Calculated properties

- thermal ALD of TaN on N-terminated ε-TaN(10-11) from TaBr5, then H2, then NH3, doses: 10 Pa for 2 s then 100 Pa for 10 s then 100 Pa for 10 s, with 5 s purges: a mean-field microkinetic model on rev-vdW-DF2 (worse than guessing on published processes) (remark: this model missed its lab check; the model lacks some of a nitride's states, so a lack of growth may be false; no growth of TaN; that may be false, as this functional puts deposition too far uphill) net N atom uptake per ALD cycle at 100 °C 0.00 atoms/nm², net Ta atom uptake per ALD cycle at 100 °C 0.00 atoms/nm², net N atom uptake per ALD cycle at 200 °C 0.00 atoms/nm², net Ta atom uptake per ALD cycle at 200 °C 0.00 atoms/nm²
- thermal ALD of TiN on N/Ti-terminated TiN(100) from Ti(CH3)2Cp2, then NH3, then H2, doses: 10 Pa for 2 s then 100 Pa for 10 s then 100 Pa for 10 s, with 5 s purges: a mean-field microkinetic model on rev-vdW-DF2 (worse than guessing on published processes) (remark: this model missed its lab check; the model lacks some of a nitride's states, so a lack of growth may be false; the model has no sink for the precursor's carbon, so any that stays limits growth; no growth of TiN, with solid C favoured; that may be false, as this functional puts deposition too far uphill) net N atom uptake per ALD cycle at 200 °C 0.00 atoms/nm², net Ti atom uptake per ALD cycle at 200 °C 0.00 atoms/nm²